Computed values

Compound	Case	Functional	Force pulling the fragment of 1 Al and 1 Cl back (at 113.7 fs) [eV/Å]	Force pulling the fragment of 1 Al and 1 Cl back (at 135.8 fs) [eV/Å]	Force pulling the fragment of 1 Al and 1 Cl back (at 161.96 fs) [eV/Å]	Force pulling the fragment of 1 Al and 1 Cl back (at 200.39 fs) [eV/Å]	Force pulling the fragment of 1 Al and 1 Cl back (at 247.09 fs) [eV/Å]
clean Al(100) surface after addition of 12.6 Cl/nm²	recoil ejection of AlCl from the surface, kick along the outward normal to the group fragment of 1 Al and 1 Cl as a whole with ligands that it shared with its neighbours, which has 4 Al-Al and 1 Cl-Al bonds to the surface and whose Al lies 3.74 Å below the highest atom, 1.27 nm² cell at 0 K, one trajectory after a recoil of 5.922 eV	r2SCAN molecular dynamics	0.82	0.74	1.18	0.58	0.06